Calculated properties

| compound | symmetry | case | method | remark | result |
|---|---|---|---|---|---|
| gas-phase reaction ZrCl<sub>3</sub>I + HI → ZrCl<sub>2</sub>I<sub>2</sub> + HCl | - | - | transition-state theory with Eckart tunneling on ωB97M-V//ωB97X-D3(BJ) | this method missed its lab check on rates | log₁₀ reaction probability per collision (100 °C, high-pressure limit) -9.7; log₁₀ reaction probability per collision (200 °C, high-pressure limit) -8.4; log₁₀ reaction probability per collision (300 °C, high-pressure limit) -7.5; log₁₀ reaction probability per collision (400 °C, high-pressure limit) -6.9 |
| product complex of the gas-phase ligand exchange Nb((CH3)3CN)(N(CH3)2)3 + SiH(CH3)3 → NbH((CH3)3CN)(N(CH3)2)2 + Si(CH3)3(N(CH3)2) | - | singlet | ωB97X-D3(BJ) | - | Nb–N separation for the bond that undergoes scission in the reaction 2.40 Å; Mayer bond order of the reaction's scissile Nb–N bond 0.28; Si–H separation for the bond that undergoes scission in the reaction 2.66 Å; Mayer bond order of the reaction's scissile Si–H bond 0.05; d(Nb–H) for the bond formed by the reaction 1.83 Å; Mayer bond order of the Nb–H bond formed in the reaction 0.89 |
| F-43m AlAs host with tellurium incorporated at 3.12% of the arsenic lattice positions (6.8×10²⁰ cm⁻³) | - | periodic array of neutral dopants, at the undoped r2SCAN lattice, no spin-orbit coupling | TASK on r²SCAN geometries | not checked against measurements | penetration of the Fermi level into the rigid conduction band of the undoped host filled with as many electrons 0.351 eV; Fermi-level density of states N(E<sub>F</sub>) for the same number of electrons in rigid host bands 3.3e+21 per eV per cm³ |
| bimolecular gas-phase insertion step GeH₂ + TiI₄ → Ti(GeH₂I)I₃ | - | - | ωB97X-D3(BJ) | a species has a lower, rearranged form | entropy of reaction at 298 K and 1 bar -141.0 J/(mol K); ΔZPE of reaction 13.3 kJ mol⁻¹ |
| gaseous RuOBr4 | - | name: tetrabromooxoruthenium | G0W0@ωB97X-D3(BJ)//ωB97X-D3(BJ) | not checked against measurements | electron binding energy of occupied level 7, numbered downward from the highest with degenerate levels taken together 12.7 eV; electron binding energy of occupied level 8, numbered downward from the highest with degenerate levels taken together 13.4 eV; electron binding energy of occupied level 9, numbered downward from the highest with degenerate levels taken together 14.1 eV; electron binding energy of occupied level 10, numbered downward from the highest with degenerate levels taken together 16.2 eV; electron binding energy of occupied level 11, numbered downward from the highest with degenerate levels taken together 16.7 eV; electron binding energy of occupied level 12, numbered downward from the highest with degenerate levels taken together 24.1 eV |
| amorphous Ni<sub>50</sub>Zr<sub>50</sub> with one Ni atom replaced by In | - | mean over sites | RPBE on r²SCAN geometries | not checked against measurements; a learned potential made the glass; only 2 sites gave a value | substitutional energy with respect to bulk indium and bulk nickel 1.23 eV |
| Ta | Im-3m, no. 229 | He<sub>i</sub> migration, under 1 bar of He, as if the solution stayed dilute and no compound formed | r²SCAN + harmonic transition-state theory | not checked against measurements; rough, as the barrier is comparable to kT | log10 permeability in atoms/(m·s) at 100 °C -31.5; log10 permeability in atoms/(m·s) at 400 °C -10.2; log10 permeability in atoms/(m·s) at 800 °C -0.3 |
| GaN | - | point defect Ru<sub>i</sub>, charge +1, spin 1/2, about Cs symmetry | HSE06 | this charge is never the stable one | spin population summed over all Ga atoms 0.04 electrons; spin population summed over all N atoms 0.22 electrons; spin population summed over all Ru atoms 0.74 electrons |
| polar orthorhombic (Pca21) HfO<sub>2</sub> with La on 6.25% of the cation sites and compensating vacancies on 1.56% of the O sites, with the dopants filling adjacent cation planes in turn, normal to the polar phase's b axis | - | stress-free, Hf30La2O63 cell, lowest unconstrained path found for polarization reversal in 32 formula units | HSE06 on r²SCAN+rVV10 geometries | - | calculated bandgap energy (at the transition state) 5.60 eV |
| MgO | - | (B<sub>Mg</sub> + Ti<sub>Mg</sub>) complex, charge +1, C1 symmetry, atom: the defect's B, with 3 O and 3 Mg as neighbours | r²SCAN | - | Einstein frequency along the stiffest axis (all other atoms fixed) 1034 cm⁻¹; single-atom vibrational frequency along the axis of intermediate stiffness with all other atoms frozen 994 cm⁻¹; lowest vibrational wavenumber from the single-atom partial Hessian (all other atoms frozen) 640 cm⁻¹ |
| HfZrO<sub>4</sub> | Pc, no. 7 | (H<sub>i</sub> + H<sub>i</sub>) complex, polar orthorhombic phase, Hf and Zr in alternate (001) planes, charge -2, C1 symmetry | r²SCAN | - | minimum H-Zr bond distance at the defect in the 96-site cell with one k-point 1.905 Å; length of the H-Zr bond (the defect's 2nd shortest) calculated with one k-point in a cell of 96 lattice sites 1.947 Å; total spin magnetic moment 0 Bohr magnetons |
| Au on Ru's site in amorphous Ru72B28 | - | mean over sites | PBEsol on r²SCAN geometries | not checked against measurements; a learned potential made the glass | substitutional energy with respect to bulk gold and bulk ruthenium 1.08 eV |
| NiSi2 | Fm-3m | Ru migration by the vacancy mechanism, on Ni's site, paired with a vacancy of Ni | RPBE on r²SCAN geometries | the same calculation in r2SCAN missed its lab check; an upper bound | activation energy of diffusion at a fixed vacancy concentration 3.51 eV |
| glassy CaMgSi<sub>2</sub>O<sub>6</sub> | - | reaction Ca-O + HF → Ca-F + H-O of one molecule with one Ca-O bond, at one 2.45 Å bond picked for a low product, with the attacked Ca bonded to 5 O, and the leaving O to 1 Si, 1 Mg and 1 Ca at angles of 98° and 137° to the bond | r²SCAN on r²SCAN+rVV10 geometries | the same calculation in r2SCAN+rVV10 missed its lab check on reaction energies; a learned potential made the glass; other bonds change too; the search is unsure in glasses with a metal; the molecule falls apart with no barrier | overall reaction energy from the free gas molecule and guest-free glass to the product (negative if downhill) -1.71 eV |
| bare rutile SnO<sub>2</sub>(110) | - | ordered monolayer of the carboxylic acid C13H10O2 (R-COOH → RCOO* + H*, R = biphenyl-4-yl, H* on a surface anion), 3.11 molecules per nm², 2 per cell | r²SCAN+rVV10 on rev-vdW-DF2 geometries | not checked against measurements; sensitive to the slab's thickness | reaction energy per molecule relative to the uncoated surface and gas-phase molecules (negative = favorable) -3.18 eV |
| α-AlF<sub>3</sub>(01-12) carrying one AlF<sub>3</sub> adspecies | - | ligand transfer F* + AlCl3 → Cl* + AlFCl2, which hands Cl to the added Al atom (originally bonded to 5 F), 1.92 nm² cell | ωB97M-V//r²SCAN+rVV10 | r2SCAN+rVV10 missed its lab check on barriers; a higher saddle may lie on the way; a lower path may exist; the barrier may be largely the molecule's release from another site | activation barrier relative to the adsorbed state 1.93 eV; E<sub>TS</sub> relative to the separated reactants -0.53 eV; barrier for the reverse step, starting from the adsorbed products 0.95 eV |